Within DFT (PBE), LuScTa2O8 (space group #3) (-0.75% biaxial strain in the (001) plane) (remark: doubtful) is found to have a harmonic average of the effective mass of holes over crystal directions of 2.418 m_0.
PbCuH4 (space group P4/mmm) was studied in AM05, where its formation energy from the elements equals 0.49 eV atom⁻¹.